First-principles data

Si•(Si₂Ge) dangling bond near the SiO2/Si0.5Ge0.5(001) interface with the Si0.5Ge0.5 held to the Si in-plane lattice, 0.8 Å into the Si0.5Ge0.5 from interface 2, total charge 0, reaction: Si-H + HF → Si-F + H2
functional: DFT-HSE06
remark: one path at one site in one model; the reactants have a lower arrangement; not checked against measurements
barrier for the forward reaction: 1.49 eV
energy of the final state relative to the initial state: -0.25 eV

regular lanthanum-oxygen bond near the interface of amorphous La2O3 on amorphous SiO2, 0.1 Å into the amorphous SiO2 from interface 1, total charge 0, reaction: La-O + H2O → La-OH + H-O
functional: r²SCAN+rVV10
remark: one path at one site in one model; the bonds that change differ from those named; an end point may not be fully relaxed; not checked against measurements
barrier for the forward reaction: 2.70 eV
reverse barrier: 0.16 eV
energy of the final state relative to the initial state: 2.54 eV

oxygen vacancy near the SiO2/Si(001) interface, 0.0 Å into the Si from interface 1, total charge 0, reaction: among the atoms of Si-Si + HCl, a step that breaks Si-Si and Cl-H and forms Si-H, Si-H and Si-Cl
functional: HISS
remark: one path at one site in one model; a more direct path may be much lower; not checked against measurements
barrier for the forward reaction: 1.27 eV
reverse barrier: 0.63 eV

arsenic dangling bond backed by two Ga atoms and one As atom, near an Al2O3/GaAs(001) (As-terminated) interface, 1.6 Å into the GaAs from interface 2, the lower As-terminated (001) face of GaAs against Al2O3, total charge 0, reaction: As-H + H2O → As-OH + H2
functional: r²SCAN+rVV10
remark: one path at one site in one model; a route with other bond changes is lower; an end point may not be fully relaxed; more than one step, with one saddle converged; the path dips below its start; a lower spin state wasn't relaxed; not checked against measurements
barrier for the forward reaction: 2.44 eV

SiO2 on biaxially strained Si0.75Ge0.25(110) (in-plane lattice constant of Si), Si dangling bond (backed by three Si, a centre of the Pb family) near the interface, 0.7 Å into the Si0.75Ge0.25 from interface 2, total charge -1, reaction: Si-H + H in a bond of the channel → bare Si + H2
functional: DFT-HSE06
remark: one path at one site in one model; the bonds that change differ from those named; a higher saddle may be missing; a lower spin state wasn't relaxed; this method missed its lab check
barrier for the forward reaction: 1.01 eV
reverse barrier: 1.15 eV

a Si dangling bond (backed by two Si and one O) near the interface of Al2O3 on Si(001), 0.6 Å into the Si from interface 2, the lower (001) face of Si against Al2O3, total charge 0, reaction: Si• + HCl → Si-Cl + H
functional: HISS
remark: one path at one site in one model; the released atom ends up bonded, not free; an end point may not be fully relaxed; more than one step, with one saddle converged; not checked against measurements
barrier for the forward reaction: 0.07 eV
reverse barrier: 1.40 eV

an N vacancy near the interface of Si3N4 on the polar faces of Al0.25Ga0.75N, 3.9 Å into the Al0.25Ga0.75N from interface 1, the metal face, (0001), of Al0.25Ga0.75N against Si3N4, total charge +1, reaction: the N vacancy + H2 → 2 H on its cations
functional: DFT-HSE06
remark: one path at one site in one model; not checked against measurements
barrier for the forward reaction: 0.18 eV
reverse barrier: 2.32 eV
energy of the final state relative to the initial state: -2.14 eV

a regular Ge-O bond near the interface of HfO2 on Ge(001), 0.0 Å into the Ge from interface 1, the upper (001) face of Ge against HfO2, total charge 0, reaction: Ge-O + H2 → Ge-H + H-O
functional: DFT-r2SCAN
remark: one path at one site in one model; the bonds that change differ from those named; an end point may not be fully relaxed; not checked against measurements
barrier for the forward reaction: 1.76 eV
reverse barrier: 1.59 eV
energy of the final state relative to the initial state: 0.17 eV

normal Ge-O bond close to the Ge(001)/GeO2 interface, 1.4 Å into the amorphous GeO2 from interface 1, total charge 0, reaction: Ge-O + H2 → Ge-H + H-O
functional: r²SCAN+rVV10
remark: one path at one site in one model; may include a change elsewhere in the stack; not checked against measurements
barrier for the forward reaction: 1.52 eV
reverse barrier: 1.68 eV
energy of the final state relative to the initial state: -0.16 eV